| Formula | Symmetry | Case | Theory | Input bandgap (HSE06+SOC) [eV] |
|---|---|---|---|---|
| RbSn<sub>3</sub>As<sub>3</sub> | No. 62 | - | r²SCAN's bands fitted to HSE06's (with spin-orbit coupling) | 0.97 |
| Bi2SeS2 | R-3m | - | r²SCAN's bands fitted to HSE06's (with spin-orbit coupling) | 0.68 |
| Li<sub>2</sub>WO<sub>4</sub> | No. 227 | temperature: 600, bands: hse06, carriers: electrons, doping: 19 | r²SCAN's bands fitted to HSE06's (with spin-orbit coupling) | 6.34 |
| Ag<sub>2</sub>GaBS<sub>4</sub> | No. 82 | - | r²SCAN's bands fitted to HSE06's (with spin-orbit coupling) | 2.86 |
| Mg<sub>2</sub>Ge<sub>3</sub>O<sub>8</sub> | No. 12 | - | r²SCAN's bands fitted to HSE06's (with spin-orbit coupling) | 5.32 |
| Ba3NbAs3O | Pnma | - | r²SCAN's bands fitted to HSE06's (with spin-orbit coupling) | 1.58 |
| LaGeSe<sub>3</sub> | No. 14 | - | r²SCAN's bands fitted to HSE06's (with spin-orbit coupling) | 2.25 |
| Al<sub>2</sub>Te<sub>2</sub>Se | No. 9 | - | r²SCAN's bands fitted to HSE06's (with spin-orbit coupling) | 2.64 |